Crystal, Symmetry, Method, Fermi-level density of states [per eV per atom]
Y4Ru3Rh, "P4/mmm, no. 123", r²SCAN, 0.53
TiMnRh4Zn2, P4/mmm, r²SCAN, 0.46
Rb, Im-3m, r²SCAN, 0.84
SrIrAs2, "Cmcm, no. 63", r²SCAN, 0.40
La2CuZn4Ga3, P-4m2, r²SCAN, 0.39
Rh4Zn2GaSn, "P4/mmm, no. 123", r²SCAN, 0.16
La5TaN6, "C2/m, no. 12", r²SCAN, 0.25
YScAu6, "Pmm2, no. 25", r²SCAN, 0.37
RhPt4, "R-3m, no. 166", r²SCAN, 1.26
Pd2NiSi, "Cmcm, no. 63", r²SCAN, 0.41
Gd4RhIn, "F-43m, no. 216", r²SCAN, 0.74
ordered W0.75Mo0.25B, "Imm2, no. 44", r²SCAN, 0.29